compound  case  method  remark  result
AlMe2Cl adsorbed on α-cristobalite SiO2(101) with 4.9 OCH3 per nm²  coverage 0.61 per nm², intact  r²SCAN+rVV10  distant slab atoms move, so it may depend on the cell's size; at best metastable, as a reacted form is lower in r2SCAN+rVV10  length of the shortest adsorbate-to-surface Al-O bond 1.97 Å; largest change in Al–Cl bond distance upon adsorption 0.059 Å; largest change in Al–C bond distance upon adsorption 0.021 Å
AlCl3 adsorbed on GaN(10-10), with one OH on each top Ga and one H on each top N  coverage 1.01 per nm², intact  r²SCAN+rVV10  at best metastable, as a reacted form is lower in r2SCAN+rVV10  length of the shortest adsorbate-to-surface Al-O bond 1.79 Å; d$_{min}$(H···Cl) for O-H···Cl hydrogen bonds donated by the surface 2.31 Å; largest change in Al–Cl bond distance upon adsorption 0.087 Å
AlMe3 adsorbed on hydroxylated α-Al2O3(0001), with 5.1 terminal OH and 5.1 bridging OH per nm²  coverage 0.73 per nm², intact  r²SCAN+rVV10  -  length of the shortest adsorbate-to-surface Al-O bond 1.93 Å; largest change in Al–C bond distance upon adsorption 0.039 Å